Calculations on Fm-3m TaC(100) on Fm-3m TaN(100), fit 2 with r2SCAN+rVV10 yield an ideal work of separation (W_sep) of 1.71 J/m², a shortest nearest-neighbour distance across the interface of 2.15 Å and a contact potential difference Φ(TaC) − Φ(TaN) of 0.371 eV.
Calculations on a film of tetragonal Nb5Te4(110) on bcc Nb(100) with r2SCAN+rVV10 yield an ideal work of separation (W_sep) of 2.06 J/m², a shortest nearest-neighbour distance across the interface of 2.68 Å and a contact potential difference Φ(Nb5Te4) − Φ(Nb) of 0.405 eV.
Calculations on a film of cubic TaC(100) on γ-AgI(110) with r2SCAN+rVV10 (remark: this method failed a lab check: work of separation) yield an ideal work of separation (W_sep) of 0.688 J/m².
Calculations on a film of hexagonal Si3N4(11-20) on cubic CuI(110) with r2SCAN+rVV10 yield an ideal work of separation (W_sep) of 0.927 J/m², a shortest nearest-neighbour distance across the interface of 1.92 Å and an interface dipole Δ of 2.61 eV.
Calculations on a film of hexagonal Re(10-10) on orthorhombic BaTiO3(100) with r2SCAN+rVV10 (remark: this method failed a lab check: work of separation) yield an ideal work of separation (W_sep) of 2.48 J/m².
With r2SCAN+rVV10, we obtain for a film of cubic ZnS(110) on rhombohedral Sb2Te3(0001) an ideal work of separation (W_sep) of 0.265 J/m², a shortest nearest-neighbour distance across the interface of 3.40 Å and an interface dipole Δ of 0.217 eV.
With r2SCAN+rVV10, we obtain for P63/mmc BN(0001) on F-43m InAs(110) an ideal work of separation (W_sep) of 0.246 J/m², a shortest nearest-neighbour distance across the interface of 3.39 Å and an interface dipole Δ of -0.246 eV.
With r2SCAN+rVV10, we obtain for a film of hexagonal TiSe(10-10) on tetragonal Bi2O2Te(112) (remark: this method failed a lab check: work of separation) an ideal work of separation (W_sep) of 0.767 J/m².